Simulation summary

| crystal | symmetry | method | result |
|---|---|---|---|
| monoclinic C₂₆H₃₈N₆Ni | C2/m | r²SCAN+rVV10 | electron mass (at 2° from c) 5.4 m_e; electron mass (along b) 32 m_e; electron mass (at 2° from the normal to the bc plane) 41 m_e |
| CsSr(N3)3 | C2/c | r2SCAN | electron mass (at 7° from [10−1]) 1.1 m_e; electron mass (along b) 2.5 m_e; electron mass (at 6° from [101]) 4.4 m_e |
| Rb3AlCl6 | P21/c | r²SCAN+rVV10 | electron mass (along b) 0.43 m_e; electron mass (at 25° from [101]) 0.44 m_e; electron mass (at 11° from [10−1]) 0.47 m_e |
| trigonal GaGeAsS | P3m1 | r²SCAN+rVV10 | electron mass (in the ab plane) 0.28 m_e; electron mass (along c) 0.34 m_e |
| Ca2CuO2Cl | R-3m | r2SCAN | electron mass (in the ab plane) 0.95 m_e; electron mass (along c) 6.8 m_e |
| orthorhombic ZnTe₂O₅ | Pbcn | r2SCAN | electron mass (along c) 0.71 m_e; electron mass (along b) 1.2 m_e; electron mass (along a) 2.6 m_e |
| triclinic LiMnO(PO₄) | P1̄ | r²SCAN+U | electron mass (at 26° from the normal to the bc plane) 1.3 m_e; electron mass (at 20° from [1−10]) 5.4 m_e; electron mass (at 17° from c) 28 m_e |
| orthorhombic BaZnSnS₄ | Fdd2 | r²SCAN+rVV10 | electron mass (along c) 0.48 m_e; electron mass (along b) 0.81 m_e; electron mass (along a) 0.85 m_e |
| triclinic C₁₈H₁₄O₂ | P1̄ | r²SCAN+rVV10 | electron mass (at 19° from [10−1]) 1.6 m_e; electron mass (at 18° from the normal to the ac plane) 4.1 m_e; electron mass (at 17° from a) 18 m_e |
| orthorhombic SrAgBeF₅ | Cmcm | r2SCAN | electron mass (along c) 0.58 m_e; electron mass (along b) 0.72 m_e; electron mass (along a) 0.81 m_e |
| monoclinic C₁₃H₁₄Co | Pc | r²SCAN+rVV10 | electron mass (along b) 2.1 m_e; electron mass (at 17° from [101]) 14 m_e |
| hexagonal WS₂ | P6̄m2 | r²SCAN+rVV10 | electron mass (in the ab plane) 0.60 m_e; electron mass (along c) 0.62 m_e |
| KCrV2O7 | P2/c | r²SCAN+U | electron mass (along b) 4.4 m_e; electron mass (along c) 5.1 m_e |
| ScPuO5 | C2/c | r2SCAN | electron mass (at 18° from c) 2.9 m_e; electron mass (along b) 3.3 m_e; electron mass (at 18° from the normal to the bc plane) 5.9 m_e |
| triclinic MgGe₂O₅ | P1̄ | r2SCAN | electron mass (at 8° from b) 0.32 m_e; electron mass (at 14° from the normal to the ab plane) 0.34 m_e; electron mass (at 28° from the normal to the bc plane) 0.38 m_e |
| monoclinic FeMoO₄ | C2 | r²SCAN+U | electron mass (along b) 0.99 m_e; electron mass (at 11° from the normal to the ab plane) 7.0 m_e; electron mass (at 11° from a) 30 m_e |
| monoclinic MnFeCl₅ | C2/c | r²SCAN+U+rVV10 | electron mass (at 3° from c) 2.3 m_e; electron mass (at 3° from the normal to the bc plane) 7.2 m_e; electron mass (along b) 9.1 m_e |
| tetragonal Ba₃Yb₂O₅Te | P4/mmm | r2SCAN | electron mass (in the ab plane) 9.6 m_e |
| monoclinic HgCdGe₂O₆ | C2/c | r2SCAN | electron mass (at 21° from the normal to the ab plane) 0.27 m_e; electron mass (along b) 0.42 m_e; electron mass (at 3° from [10−1]) 0.44 m_e |
| monoclinic ZnMoO₄ | - | r2SCAN | electron mass (along b) 0.93 m_e; electron mass (at 32° from the normal to the bc plane) 1.4 m_e; electron mass (at 32° from c) 2.3 m_e |
| orthorhombic CdZnSe₂ | Pmn2₁ | r²SCAN+rVV10 | electron mass (along c) 0.11 m_e; electron mass (along a) 0.12 m_e; electron mass (along b) 0.13 m_e |
| KTlCaCl4 | I4mm | r²SCAN+rVV10 | electron mass (in the ab plane) 0.69 m_e |
| K2W2O7 | P21/c | r2SCAN | electron mass (at 8° from [10−1]) 1.2 m_e; electron mass (at 25° from the normal to the bc plane) 1.4 m_e |
| monoclinic K₂NaNpSe₄ | P2/m | r²SCAN+rVV10 | electron mass (along b) 1.9 m_e; electron mass (along [10−1]) 4.1 m_e |
| trigonal RbAu₃S₂ | P3̄m1 | r²SCAN+rVV10 | electron mass (in the ab plane) 0.35 m_e; electron mass (along c) 0.47 m_e |
| monoclinic KLiScCl₅ | C2/c | r²SCAN+rVV10 | electron mass (at 2° from c) 1.1 m_e; electron mass (at 2° from the normal to the bc plane) 10 m_e |
| rhombohedral CaLaPS | R3m | r²SCAN+rVV10 | electron mass (in the ab plane) 0.39 m_e; electron mass (along c) 0.36 m_e |
| monoclinic Sr₂AgAuO₄ | C2/m | r2SCAN | electron mass (at 17° from the normal to the bc plane) 0.60 m_e; electron mass (along b) 2.8 m_e; electron mass (at 17° from c) 4.2 m_e |
| monoclinic CsAlP₂Se₄S₃ | C2 | r²SCAN+rVV10 | electron mass (at 3° from a) 0.89 m_e; electron mass (along b) 2.5 m_e; electron mass (at 3° from the normal to the ab plane) 2.7 m_e |
| triclinic C₁₂H₂₀OS₄ | P1̄ | r²SCAN+rVV10 | electron mass (at 5° from [011]) 1.9 m_e; electron mass (at 10° from [01−1]) 3.6 m_e |
| monoclinic K₂LiTl₃Cl₆ | C2/m | r²SCAN+rVV10 | electron mass (at 6° from [10−1]) 0.59 m_e; electron mass (along b) 0.84 m_e; electron mass (at 5° from [101]) 1.2 m_e |
| triclinic Na₂Ni(CN)₄·3H₂O | P1̄ | r²SCAN+rVV10 | electron mass (along a) 0.54 m_e; electron mass (normal to the ac plane) 6.6 m_e |